Computed values

According to HSE06, K3LiGeO4 (P21/c) has a calculated minimum direct band gap of 5.22 eV.
At the HSE06 level, ZnBe15O16 (P-4m2) shows a calculated minimum direct band gap of 4.02 eV.
At the HSE06 level, SiN2S2O8F6 (#12) shows a calculated minimum direct band gap of 3.55 eV.
According to r²SCAN+U, AlVO4 (#63) has a calculated minimum direct band gap of 3.57 eV.
According to HSE06, RhPO4 (#63) has a calculated minimum direct band gap of 2.61 eV and a calculated band gap with SOC of 2.55 eV.
At the HSE06+D3 level, Na2MgSi (P63/mmc) shows a calculated minimum direct band gap of 0.83 eV, a calculated density of 1.88 g/cm³ and an energy above the lowest-energy combination of other phases of -9 meV per atom.
According to HSE06, Tl2SnBr6 (Fm-3m) has a calculated minimum direct band gap of 2.17 eV.
According to HSE06, Cu3Ag3Sn4Si6P12 (#160) has a calculated minimum direct band gap of 0.56 eV, a calculated density of 4.73 g/cm³ and an energy above the lowest-energy combination of other phases of 33 meV per atom.
At the HSE06 level, Sc3TaO7 (#12) shows a calculated minimum direct band gap of 4.75 eV.
According to HSE06, MgHfO2F2 (#65) has a calculated minimum direct band gap of 6.86 eV and a calculated band gap with SOC of 6.70 eV.
At the HSE06 level, PdPt2S3 (#47) shows a calculated minimum direct band gap of 1.27 eV.
At the HSE06 level, CsDySb2Se5 (Pnma) (remark: 4f levels left out) shows a calculated minimum direct band gap of 1.52 eV.
At the HSE06 level, Li2In4Se4S (#164) shows a calculated minimum direct band gap of 0.74 eV and a calculated band gap with SOC of 0.71 eV.
At the HSE06 level, Sc2Ni2SnTe (#115) shows a calculated minimum direct band gap of 0.24 eV.
At the HSE06 level, RbSr2BiO5 (#71) shows a calculated minimum direct band gap of 2.89 eV and a calculated band gap with SOC of 2.84 eV.
At the HSE06 level, In6Ga4Te25 (C2/m) shows a calculated minimum direct band gap of 1.15 eV and a calculated band gap with SOC of 0.94 eV.
According to HSE06, GaO (Pbca) has a calculated minimum direct band gap of 3.11 eV.
At the HSE06 level, 3R-MoS2 (R3m) shows a calculated minimum direct band gap of 2.19 eV.
According to HSE06, La6(B3O9)(BO3)3 (#6) has a calculated minimum direct band gap of 6.37 eV and a calculated band gap with SOC of 6.34 eV.
According to HSE06, TiV6O17 (#12) has a calculated minimum direct band gap of 3.93 eV.
At the HSE06 level, Mg(OH)Br (#186) shows a calculated minimum direct band gap of 4.09 eV.
At the r²SCANh level, KLiSn2Te3 (Pmn21) shows a calculated minimum direct band gap of 1.12 eV, a calculated band gap with SOC of 0.53 eV, a calculated density of 4.87 g/cm³ and an energy above the lowest-energy combination of other phases of 41 meV per atom.
At the HSE06 level, PtSiS (Pbca) shows a calculated minimum direct band gap of 1.91 eV.
At the HSE06 level, HgCd2ZnSb4 (#4) shows a calculated minimum direct band gap of 0.65 eV, a calculated density of 7.17 g/cm³ and an energy above the lowest-energy combination of other phases of 29 meV per atom.
At the HSE06 level, Cd4SeS3 (P-43m) shows a calculated minimum direct band gap of 1.90 eV, a calculated band gap with SOC of 1.84 eV, a calculated density of 4.93 g/cm³ and an energy above the lowest-energy combination of other phases of 7 meV per atom.
At the HSE06 level, CaPtTe2Cl2 (#164) shows a calculated minimum direct band gap of 1.45 eV.
According to HSE06, CuGaSe2 (P-4m2) has a calculated minimum direct band gap of 0.95 eV. As measured, CuGaSe2 (chalcopyrite, I-42d) has a band gap of 1.63 eV (298 K).
At the HSE06 level, Cs3LiMgSe2I2 (#119) shows a calculated minimum direct band gap of 4.10 eV and a calculated band gap with SOC of 3.94 eV.
At the HSE06 level, MnGa2GeN4 (#121) shows a calculated minimum direct band gap of 2.39 eV and a calculated band gap with SOC of 2.37 eV.
According to r²SCANh, Ge2Nb4O11S (#7) has a calculated minimum direct band gap of 1.80 eV and a calculated density of 4.99 g/cm³.
At the HSE06 level, Ag3PO4 (#218) shows a calculated minimum direct band gap of 1.91 eV.
According to HSE06, CrTiTaO6 (#102) has a calculated minimum direct band gap of 3.62 eV.